Computed values

formula, system, functional, remark, "base-10 logarithm of the equilibrium fractional coverage of the intact adsorbate at 250 °C, without reactions"
non-crystalline Si3N4 with 4.3 surface NH2 and 4.3 surface NH per square nanometer, "(3-aminopropyl)triethoxysilane adsorbed, 10 Pa gas pressure, 1.16 nm² cell", transition-state theory on rev-vdW-DF2//r2SCAN+rVV10, not checked against measurements; crowded by its periodic images; one patch of a glass that a learned potential made; the slab has a lower form, -5.6